Relaxed structures from a DFT study of C on N's site at the threading mixed (a+c) dislocation in AlN (P63mc)

They can include metastable forms and reference structures, such as a clean host or a free molecule. Learned potentials proposed many of the starting structures, and made any amorphous part.

The defect in the dipole's cell (Al336CN335, net moment 1 μB), relaxed in r2SCAN:
672
Lattice="18.421 -18.8895 1.8583 18.7425 18.8895 -2.6399 0 0 9.9566" pbc="T T T"
N 22.891 11.655 -1.553
N 16.699 11.762 -1.486
Al 27.507 7.212 -1.388
N 19.824 11.706 -1.438
N 15.281 14.538 -1.39
Al 25.947 9.84 -1.265
N 18.452 14.433 -1.267
N 21.547 14.379 -1.293
Al 13.5 9.957 -1.156
Al 24.439 7.205 -1.077
Al 26.068 4.576 -1.037
Al 15.111 7.214 -1.004
Al 16.651 9.937 -0.952
Al 22.877 9.871 -1.004
Al 24.463 12.513 -1.023
Al 15.131 12.683 -0.954
N 20.374 17.101 -0.992
N 17.283 17.172 -0.993
Al 18.257 7.224 -0.89
Al 21.367 7.206 -0.914
Al 19.784 9.903 -0.901
Al 27.83 2.02 -0.794
Al 16.831 4.522 -0.8
Al 19.952 4.524 -0.771
Al 23.031 4.522 -0.842
Al 18.294 12.613 -0.811
Al 21.403 12.571 -0.833
Al 34.465 1.001 -0.678
Al 24.812 1.849 -0.677
Al 18.671 1.823 -0.578
Al 21.75 1.822 -0.602
Al 20.058 15.288 -0.593
Al 16.94 15.352 -0.626
Al 23.581 -0.88 -0.383
Al 26.652 -0.808 -0.402
N 31.913 4.691 -0.256
Al 18.89 18.017 -0.295
Al 25.455 -3.567 -0.109
Al 9.435 0.45 -0.078
Al 33.437 3.712 -0.08
N 30.388 -4.269 -0.033
Al 6.546 0.773 0.047
N 7.101 4.417 -0.019
Al 28.644 -3.46 0.102
Al 3.489 0.864 0.051
Al 27.193 -6.243 0.186
Al 13.178 -3.687 0.239
N 8.843 7.107 0.302
Al 5.436 3.536 0.382
N 29.054 4.562 0.385
Al 30.359 -6.113 0.54
N 10.378 4.275 0.479
N 27.474 7.211 0.494
N 10.413 9.927 0.457
N 8.716 -4.679 0.634
Al 8.624 3.434 0.599
N 25.913 9.86 0.621
Al 11.77 -6.383 0.716
Al 30.644 3.686 0.747
Al 7.204 6.21 0.699
N 11.969 7.126 0.652
N 7.174 -7.291 0.794
N 26.061 4.548 0.845
N 24.424 7.203 0.811
N 13.523 9.959 0.761
N 32.605 -1.526 0.865
Al 29.057 6.337 0.911
N 15.126 7.203 0.909
N 22.856 9.884 0.888
N 24.417 12.548 0.865
Al 10.264 -9.034 0.989
Al 10.271 -3.892 1.004
N 13.677 4.417 0.963
Al 10.368 6.13 1.041
N 18.267 7.217 1.014
N 21.367 7.203 0.982
N 16.662 9.939 0.956
N 19.779 9.91 0.999
N 15.152 12.693 0.957
Al 32.212 -3.365 1.065
N 27.85 1.936 1.092
N 16.851 4.501 1.108
N 19.969 4.511 1.129
N 23.041 4.508 1.05
Al 27.489 8.978 1.05
N 18.284 12.63 1.092
N 21.373 12.596 1.063
Al 8.746 -6.428 1.206
N 5.816 -4.584 1.161
N 34.488 1.064 1.233
C 31.27 1.686 1.181
N 24.83 1.822 1.22
Al 11.943 8.982 1.194
N 29.542 -0.578 1.3
N 12.497 1.612 1.328
N 15.601 1.765 1.314
N 18.692 1.805 1.324
N 21.771 1.805 1.298
Al 25.994 6.336 1.318
N 20.012 15.321 1.308
N 16.903 15.37 1.278
Al 27.637 3.736 1.399
Al 13.558 6.265 1.416
Al 24.414 8.978 1.373
Al 13.519 11.797 1.352
N 7.788 -1.977 1.493
N 20.522 -0.906 1.535
N 23.6 -0.901 1.518
N 26.657 -0.847 1.495
Al 12.16 3.441 1.539
Al 22.93 6.307 1.544
Al 15.077 9.033 1.454
Al 21.332 8.993 1.549
Al 22.91 11.649 1.535
N 4.716 -1.841 1.595
N 11.315 -1.336 1.632
N 14.349 -0.996 1.637
N 17.437 -0.917 1.571
Al 34.249 -0.769 1.572
Al 24.61 3.632 1.64
Al 16.713 6.322 1.594
Al 19.837 6.318 1.632
Al 18.219 9.023 1.575
Al 16.687 11.742 1.582
Al 19.824 11.693 1.64
N 18.847 18.054 1.603
N 22.332 -14.386 1.706
N 19.221 -14.334 1.721
Al 7.379 -3.759 1.725
N 22.348 -3.619 1.737
Al 31.302 -0.428 1.699
Al 15.319 3.586 1.717
Al 15.253 14.479 1.669
N 19.248 -3.613 1.759
N 25.479 -3.598 1.8
N 9.41 0.482 1.785
Al 29.414 1.265 1.85
Al 18.446 3.618 1.775
Al 21.542 3.615 1.752
Al 18.433 14.402 1.805
Al 21.535 14.355 1.789
Al 18.829 -17.977 1.929
N 16.174 -14.263 1.886
N 20.945 -11.682 1.873
N 24.089 -11.733 1.93
N 22.559 -9.017 1.937
N 20.946 -6.315 1.881
N 24.071 -6.321 1.918
N 16.176 -3.634 1.869
N 6.556 0.812 1.937
N 3.507 0.893 1.95
Al 23.345 0.916 1.937
Al 26.41 0.981 1.866
N 17.852 -11.638 1.978
N 19.442 -8.987 1.964
N 17.85 -6.305 1.968
Al 4.386 -3.651 1.971
N 28.663 -3.487 2.002
Al 14.123 0.834 2.01
Al 17.191 0.9 1.992
Al 20.269 0.908 1.975
Al 33.06 2.061 2.028
N 16.354 -8.975 2.14
N 25.702 -9.024 2.058
N 27.22 -6.261 2.095
N 13.153 -3.762 2.106
Al 17.269 17.131 2.078
Al 20.352 17.073 2.083
Al 20.741 -15.297 2.206
N 14.782 -6.343 2.193
Al 19.016 -1.801 2.212
Al 22.098 -1.802 2.186
Al 25.186 -1.771 2.193
Al 28.274 -1.654 2.178
Al 11.169 0.52 2.174
Al 17.678 -15.254 2.287
N 14.785 -11.6 2.263
Al 15.945 -1.824 2.286
Al 9.48 -1.487 2.328
Al 6.336 -1.024 2.271
Al 3.232 -0.928 2.322
N 5.46 3.57 2.29
Al 22.484 -12.616 2.422
Al 20.818 -4.505 2.381
Al 23.937 -4.499 2.403
Al 12.896 -1.972 2.397
Al 19.387 -12.577 2.451
Al 20.993 -9.899 2.515
N 13.274 -8.979 2.462
Al 19.412 -7.195 2.53
Al 22.513 -7.21 2.498
N 30.409 -6.122 2.462
Al 17.744 -4.504 2.458
Al 27.113 -4.417 2.547
N 8.639 3.436 2.489
Al 16.334 -12.529 2.649
Al 17.912 -9.873 2.625
Al 24.113 -9.927 2.557
Al 25.652 -7.194 2.602
N 11.719 -6.352 2.595
Al 8.188 1.592 2.644
Al 5.107 1.74 2.648
Al 2.025 1.802 2.647
N 30.476 3.782 2.551
N 7.233 6.228 2.608
N 11.74 -11.613 2.694
Al 27.254 -9.94 2.75
Al 16.352 -7.199 2.7
Al 14.721 -4.553 2.659
N 10.146 -3.672 2.774
Al 32.043 4.652 2.842
N 28.989 6.318 2.801
Al 14.852 -9.852 2.892
N 10.214 -9.011 2.869
Al 28.804 -7.111 2.859
N 32.163 -3.4 2.945
N 27.438 8.956 2.937
Al 13.301 -7.215 3.02
Al 7.105 4.376 3.044
N 10.424 6.13 2.964
Al 13.316 -12.49 3.063
N 8.693 -6.375 3.085
Al 11.706 -4.563 3.108
Al 30.428 -4.285 3.051
N 11.978 8.97 3.111
N 25.939 6.306 3.205
Al 11.797 -9.87 3.283
N 27.536 3.671 3.272
N 13.586 6.249 3.327
N 24.376 8.962 3.262
N 13.545 11.805 3.269
N 12.143 3.452 3.432
N 22.891 6.283 3.44
Al 8.814 7.094 3.363
N 15.094 9.03 3.365
N 21.313 8.986 3.446
N 22.892 11.655 3.426
Al 10.267 -7.262 3.458
N 34.218 -0.747 3.461
N 24.549 3.592 3.533
Al 29.104 4.587 3.528
N 16.709 6.308 3.5
N 19.814 6.301 3.532
N 18.217 9.022 3.479
Al 10.386 9.921 3.519
N 19.825 11.705 3.54
N 16.7 11.759 3.492
N 7.282 -3.675 3.592
N 31.287 -0.486 3.568
N 15.298 3.565 3.624
Al 10.423 4.302 3.564
Al 27.509 7.21 3.587
N 15.284 14.53 3.587
N 29.458 1.3 3.743
N 18.413 3.593 3.679
N 21.497 3.584 3.651
Al 11.952 7.135 3.712
Al 25.948 9.839 3.713
N 18.454 14.43 3.711
N 21.548 14.378 3.685
N 18.847 -17.943 3.831
Al 8.835 -4.637 3.751
N 23.302 0.876 3.837
N 26.384 0.94 3.765
Al 13.5 9.957 3.822
Al 7.225 -7.275 3.889
N 4.322 -3.607 3.863
Al 32.618 -1.621 3.924
N 14.097 0.799 3.906
N 17.156 0.866 3.891
N 20.227 0.874 3.876
N 33.026 2.073 3.906
Al 26.067 4.574 3.94
Al 24.441 7.204 3.901
N 11.151 0.551 4.05
Al 13.654 4.458 4.024
Al 15.111 7.214 3.975
Al 16.652 9.935 4.026
Al 22.877 9.87 3.974
Al 24.463 12.512 3.955
Al 15.133 12.679 4.026
N 20.375 17.101 3.986
N 17.287 17.167 3.982
N 20.762 -15.27 4.109
N 18.975 -1.835 4.111
N 22.06 -1.835 4.087
N 25.153 -1.808 4.095
N 28.241 -1.694 4.069
Al 23.032 4.522 4.136
Al 18.257 7.223 4.088
Al 21.367 7.206 4.064
Al 19.785 9.902 4.077
Al 21.403 12.571 4.145
N 17.695 -15.217 4.183
N 15.904 -1.863 4.182
N 9.422 -1.382 4.229
N 6.279 -0.971 4.174
N 3.179 -0.883 4.222
Al 31.351 1.308 4.195
Al 27.839 2.02 4.193
Al 16.831 4.521 4.179
Al 19.953 4.524 4.207
Al 18.295 12.611 4.168
N 19.39 -12.555 4.348
N 22.498 -12.593 4.325
Al 5.831 -4.607 4.258
N 20.789 -4.527 4.281
N 23.921 -4.521 4.31
N 12.877 -2.027 4.276
Al 34.478 0.996 4.308
Al 24.816 1.849 4.302
N 14.707 -15.061 4.437
N 20.989 -9.89 4.414
N 19.388 -7.202 4.426
N 22.504 -7.216 4.402
N 17.702 -4.531 4.352
Al 29.564 -0.495 4.402
Al 12.498 1.676 4.398
Al 15.585 1.795 4.389
Al 18.671 1.823 4.4
Al 21.751 1.822 4.377
Al 16.942 15.347 4.351
Al 20.059 15.287 4.385
N 16.328 -12.491 4.535
N 17.893 -9.86 4.517
N 24.125 -9.921 4.464
N 25.663 -7.205 4.515
N 14.659 -4.588 4.543
N 27.113 -4.446 4.463
N 8.136 1.655 4.535
N 1.98 1.844 4.547
N 5.065 1.787 4.548
Al 17.369 -17.025 4.557
N 16.309 -7.21 4.589
Al 7.736 -2.05 4.591
Al 17.42 -0.893 4.648
Al 20.501 -0.888 4.611
Al 23.58 -0.88 4.596
Al 26.648 -0.808 4.578
N 27.282 -9.949 4.667
Al 4.687 -1.874 4.671
Al 11.284 -1.217 4.726
Al 14.335 -0.954 4.712
N 31.893 4.673 4.711
Al 18.891 18.014 4.684
Al 19.266 -14.366 4.805
Al 22.355 -14.416 4.78
N 14.815 -9.851 4.778
N 28.837 -7.127 4.778
Al 19.234 -3.595 4.837
Al 22.327 -3.6 4.811
N 13.277 -12.478 4.941
N 13.244 -7.24 4.904
N 30.388 -4.271 4.943
Al 25.454 -3.567 4.87
Al 9.435 0.45 4.901
Al 33.445 3.722 4.889
Al 16.263 -14.283 4.986
Al 20.962 -11.694 4.952
Al 24.085 -11.745 4.999
Al 19.454 -8.982 5.046
Al 22.554 -9.013 5.012
Al 20.939 -6.301 4.959
Al 24.053 -6.305 4.992
N 11.621 -4.642 4.977
Al 16.175 -3.608 4.954
Al 6.546 0.773 5.025
Al 3.489 0.864 5.029
N 7.101 4.417 4.96
Al 17.893 -11.645 5.065
Al 25.682 -9.023 5.126
Al 17.856 -6.291 5.051
Al 28.644 -3.462 5.081
N 11.749 -9.889 5.165
Al 16.383 -8.97 5.229
Al 27.193 -6.243 5.165
Al 13.178 -3.687 5.217
N 10.209 -7.292 5.338
Al 14.803 -6.323 5.287
N 8.843 7.107 5.28
Al 14.85 -11.614 5.357
Al 5.436 3.536 5.361
N 29.05 4.574 5.382
N 10.413 9.928 5.436
Al 30.359 -6.114 5.518
N 10.378 4.275 5.457
N 27.469 7.216 5.468
Al 13.318 -8.99 5.556
N 8.716 -4.679 5.613
Al 8.623 3.435 5.577
N 11.969 7.126 5.63
N 25.912 9.862 5.599
Al 11.77 -6.383 5.694
Al 7.204 6.211 5.677
N 13.523 9.96 5.739
Al 11.803 -11.635 5.793
N 7.175 -7.292 5.772
N 32.618 -1.548 5.834
Al 30.632 3.756 5.8
N 26.061 4.55 5.82
N 24.424 7.203 5.789
N 24.417 12.549 5.843
N 13.677 4.417 5.941
Al 29.05 6.357 5.901
N 15.126 7.203 5.888
N 16.662 9.94 5.934
N 22.856 9.884 5.867
N 15.151 12.697 5.937
Al 10.264 -9.034 5.967
Al 10.271 -3.891 5.983
Al 32.215 -3.377 6.044
N 23.042 4.508 6.028
Al 10.368 6.13 6.02
N 18.267 7.217 5.992
N 21.367 7.203 5.96
Al 27.486 8.981 6.03
N 19.779 9.91 5.977
N 21.373 12.596 6.041
N 5.816 -4.584 6.14
N 31.333 1.501 6.117
N 27.877 1.942 6.07
N 16.851 4.501 6.087
N 19.97 4.511 6.108
N 18.284 12.63 6.07
Al 8.746 -6.428 6.185
N 34.478 1.045 6.213
N 24.841 1.823 6.198
Al 11.943 8.983 6.172
N 29.552 -0.56 6.269
N 12.497 1.612 6.306
N 15.601 1.765 6.293
N 18.694 1.805 6.302
N 21.775 1.805 6.276
Al 25.993 6.337 6.298
Al 13.519 11.799 6.33
N 20.012 15.32 6.286
N 16.904 15.371 6.256
Al 27.63 3.735 6.387
Al 13.558 6.265 6.394
Al 15.077 9.034 6.432
Al 24.414 8.978 6.352
N 17.323 -16.988 6.455
N 7.788 -1.977 6.471
N 17.437 -0.917 6.55
N 20.523 -0.906 6.513
N 23.603 -0.901 6.496
N 26.663 -0.845 6.473
Al 12.161 3.441 6.518
Al 22.93 6.307 6.523
Al 21.332 8.993 6.528
Al 22.91 11.649 6.514
N 4.716 -1.841 6.573
N 11.315 -1.336 6.61
N 14.349 -0.997 6.615
Al 34.252 -0.787 6.553
Al 24.612 3.633 6.62
Al 16.713 6.322 6.573
Al 19.837 6.318 6.61
Al 18.219 9.023 6.554
Al 16.686 11.744 6.561
Al 19.824 11.694 6.618
Al 15.25 14.487 6.649
N 18.847 18.053 6.581
N 22.332 -14.386 6.685
N 19.221 -14.334 6.701
Al 7.379 -3.759 6.703
N 19.248 -3.613 6.737
N 22.348 -3.618 6.716
Al 31.31 -0.468 6.662
Al 15.319 3.586 6.695
Al 21.543 3.615 6.73
N 16.176 -3.635 6.847
N 25.48 -3.595 6.778
N 9.409 0.482 6.764
Al 26.427 0.984 6.847
Al 29.467 1.294 6.818
Al 18.446 3.618 6.753
N 33.41 3.802 6.756
Al 18.432 14.402 6.784
Al 21.535 14.355 6.767
Al 18.83 -17.977 6.907
N 16.181 -14.253 6.868
N 20.945 -11.682 6.851
N 24.089 -11.732 6.908
N 19.442 -8.986 6.942
N 22.559 -9.016 6.916
N 17.85 -6.306 6.946
N 20.947 -6.314 6.859
N 24.071 -6.32 6.897
Al 4.387 -3.651 6.949
N 6.555 0.812 6.915
N 3.506 0.893 6.928
Al 23.351 0.917 6.915
N 17.853 -11.635 6.956
N 25.702 -9.023 7.036
N 28.665 -3.478 6.977
Al 14.124 0.834 6.988
Al 17.191 0.9 6.97
Al 20.271 0.908 6.954
Al 33.028 2.028 6.971
N 16.353 -8.976 7.119
N 27.221 -6.258 7.074
N 13.153 -3.763 7.084
Al 17.27 17.131 7.06
Al 20.352 17.073 7.062
Al 20.741 -15.297 7.185
N 14.783 -11.605 7.242
N 14.782 -6.344 7.171
Al 19.017 -1.801 7.19
Al 22.1 -1.801 7.164
Al 25.19 -1.768 7.172
Al 28.283 -1.64 7.157
Al 6.336 -1.024 7.25
Al 11.169 0.52 7.152
Al 17.68 -15.254 7.27
Al 15.945 -1.824 7.264
Al 9.48 -1.486 7.306
Al 3.232 -0.928 7.3
N 5.458 3.57 7.268
Al 19.388 -12.576 7.43
Al 22.484 -12.615 7.401
N 13.274 -8.98 7.44
N 30.409 -6.119 7.441
Al 17.744 -4.504 7.437
Al 20.819 -4.505 7.36
Al 23.938 -4.498 7.381
Al 12.896 -1.972 7.375
Al 20.993 -9.899 7.493
Al 24.114 -9.927 7.535
Al 19.413 -7.195 7.509
Al 22.513 -7.209 7.477
Al 27.116 -4.412 7.525
N 8.638 3.436 7.467
Al 16.337 -12.524 7.632
Al 17.913 -9.872 7.604
Al 25.653 -7.192 7.58
N 11.719 -6.352 7.573
Al 14.721 -4.554 7.637
Al 8.188 1.592 7.622
Al 5.106 1.74 7.626
Al 2.022 1.801 7.626
N 30.478 3.686 7.591
N 7.232 6.228 7.587
N 11.739 -11.614 7.671
Al 27.254 -9.94 7.728
Al 16.351 -7.2 7.679
N 10.214 -9.011 7.848
Al 28.804 -7.109 7.837
N 10.146 -3.672 7.753
Al 31.999 4.633 7.845
N 28.979 6.333 7.782
Al 14.851 -9.854 7.871
N 32.158 -3.392 7.925
N 10.424 6.13 7.942
N 27.435 8.959 7.916
Al 13.312 -12.496 8.043
Al 13.301 -7.215 7.998
Al 30.428 -4.282 8.032
Al 7.104 4.377 8.022
N 8.693 -6.375 8.064
Al 11.706 -4.563 8.087
N 11.978 8.971 8.089
N 27.532 3.676 8.249
N 25.937 6.308 8.185
N 24.374 8.963 8.241
N 13.545 11.806 8.247
Al 11.797 -9.869 8.261
N 13.586 6.249 8.305
Al 8.813 7.094 8.341
N 15.094 9.031 8.343
Al 10.267 -7.262 8.436
N 34.221 -0.75 8.443
N 12.143 3.452 8.41
N 22.89 6.283 8.418
N 21.312 8.987 8.424
N 31.295 -0.446 8.531
N 24.548 3.593 8.513
Al 10.423 4.302 8.542
Al 29.126 4.586 8.48
N 16.709 6.308 8.478
N 19.813 6.301 8.511
N 18.216 9.023 8.458
Al 10.385 9.921 8.498
N 7.282 -3.675 8.57
N 15.298 3.565 8.602
N 21.497 3.584 8.629
Al 8.835 -4.637 8.729
N 26.373 0.939 8.743
N 29.412 1.261 8.681
N 18.413 3.593 8.657
Al 11.952 7.135 8.69
N 18.842 -17.944 8.809
N 4.322 -3.607 8.841
N 23.299 0.876 8.814
N 33.02 2.063 8.843
Al 7.224 -7.274 8.868
Al 32.614 -1.591 8.914
N 14.097 0.799 8.884
N 17.155 0.866 8.869
N 20.226 0.874 8.854
N 11.151 0.551 9.028
Al 13.654 4.458 9.002
N 20.756 -15.27 9.087
N 18.975 -1.835 9.089
N 22.06 -1.835 9.065
N 25.155 -1.808 9.073
N 28.248 -1.698 9.05
Al 31.288 1.403 9.121
N 17.681 -15.223 9.163
Al 5.831 -4.607 9.236
N 15.904 -1.864 9.16
N 9.422 -1.382 9.208
N 6.279 -0.971 9.153
N 3.179 -0.883 9.201
N 19.386 -12.557 9.326
N 22.496 -12.593 9.304
N 17.701 -4.532 9.33
N 20.788 -4.528 9.26
N 23.921 -4.521 9.288
N 12.877 -2.027 9.254
N 20.987 -9.891 9.393
N 24.124 -9.922 9.443
N 19.387 -7.204 9.404
N 22.504 -7.216 9.38
N 27.114 -4.446 9.441
Al 29.574 -0.493 9.379
Al 12.498 1.676 9.376
Al 15.585 1.795 9.367
Al 17.36 -17.031 9.538
N 16.319 -12.503 9.516
N 17.891 -9.865 9.496
N 25.662 -7.205 9.493
N 14.659 -4.589 9.521
N 8.136 1.655 9.513
N 1.98 1.843 9.525
N 5.065 1.787 9.526
N 27.282 -9.949 9.645
N 16.309 -7.212 9.567
Al 7.736 -2.05 9.57
Al 4.687 -1.874 9.65
Al 17.42 -0.894 9.626
Al 20.501 -0.888 9.59
Al 11.284 -1.217 9.704
Al 14.335 -0.954 9.691
Al 19.257 -14.369 9.783
Al 22.352 -14.416 9.759
N 14.813 -9.856 9.756
N 28.837 -7.127 9.756
Al 19.234 -3.595 9.816
Al 22.327 -3.6 9.79
N 13.271 -12.492 9.919
Al 20.959 -11.696 9.93
N 13.244 -7.242 9.882
Al 20.939 -6.302 9.937
Al 16.175 -3.609 9.932
Al 16.232 -14.301 9.96
Al 17.887 -11.652 10.044
Al 24.084 -11.745 9.977
Al 19.452 -8.985 10.024
Al 22.553 -9.014 9.99
Al 17.855 -6.293 10.03
Al 24.053 -6.305 9.97
N 11.622 -4.643 9.955
N 11.749 -9.889 10.143
Al 25.682 -9.023 10.104
Al 16.381 -8.973 10.207
Al 14.841 -11.621 10.336
N 10.209 -7.292 10.317
Al 14.803 -6.323 10.265
Al 13.318 -8.991 10.535
Al 11.801 -11.637 10.773
N 17.321 -16.991 11.434
